- gas-phase reaction GeH3(SMe) → GeH3 + SMe: PBE0-D3(BJ) R(Ge-S_LG) in the reactant, LG = leaving group 2.209 Å, total WMBO to the leaving ligand 0.99, relaxed bond force constant k_relaxed for the bond that dissociates 224 N/m, q_Bader(leaving ligand) in the reactant -0.40 e, non-ZPE-corrected dissociation energy to fragments in their unrelaxed geometries 317 kJ mol⁻¹